DFT results

Within HSE06, the vacancy-hydrogen pair (V$_\text{B}$–H$_\text{i}$) in c-BN (charge -1, spin 1/2, about Cs symmetry, nucleus: B with 4 N at 1.49 to 1.60 Å, 3.06 Å from the atom with the most spin, mean of 2 alike) (remark: in a test radical the isotropic part was over 25% off the all-electron value) is found to have a principal ¹¹B hyperfine coupling constant of smallest magnitude of -1.82 MHz, an intermediate-magnitude principal value of the ¹¹B hyperfine tensor of -3.42 MHz, a largest-magnitude principal value of A(¹¹B) of -4.01 MHz and a core contribution to A$_{iso}$(¹¹B) of 0.32 MHz.

Within HSE06, the boron-vacancy pair (B$_\text{Al}$–V$_\text{N}$) in AlN (charge 0, spin 1/2, about Cs symmetry, nucleus: B with 3 N at 1.60 to 1.62 Å, part of the defect and with the most spin) (remark: in a test radical the isotropic part was over 25% off the all-electron value) is found to have a principal ¹¹B hyperfine coupling constant of smallest magnitude of 173 MHz, an intermediate-magnitude principal value of the ¹¹B hyperfine tensor of 174 MHz, a largest-magnitude principal value of A(¹¹B) of 265 MHz and a core contribution to A$_{iso}$(¹¹B) of -39.1 MHz.

B on Si's site next to P on Si's site in HfSiO4 (I41/amd) (charge +1, spin 1/2, about Cs symmetry, nucleus: B with 4 O at 1.45 to 1.62 Å, part of the defect, 1.62 Å from the atom with the most spin) was studied in HSE06 (remark: in a test radical the isotropic part was over 25% off the all-electron value), where its principal ¹¹B hyperfine coupling constant of smallest magnitude equals -7.96 MHz, its intermediate-magnitude principal value of the ¹¹B hyperfine tensor equals -16.4 MHz, its largest-magnitude principal value of A(¹¹B) equals -17.1 MHz and its core contribution to A$_{iso}$(¹¹B) equals 1.63 MHz.

The boron-manganese pair (B$_\text{Ga}$–Mn$_\text{Ga}$) in GaN (charge 0, spin 2, about C1 symmetry, nucleus: B with 4 N at 1.62 to 1.68 Å, part of the defect, 3.14 Å from the atom with the most spin) was studied in HSE06 (remark: in a test radical the isotropic part was over 25% off the all-electron value), where its principal ¹¹B hyperfine coupling constant of smallest magnitude equals 2.48 MHz, its intermediate-magnitude principal value of the ¹¹B hyperfine tensor equals 2.66 MHz, its largest-magnitude principal value of A(¹¹B) equals 5.08 MHz and its core contribution to A$_{iso}$(¹¹B) equals -0.21 MHz.